Computed values

With r²SCAN, we obtain for PbCaSr2Te4 (P2/m) (+1% uniaxial strain along [001]) a calculated E_g^dir of 2.488 eV.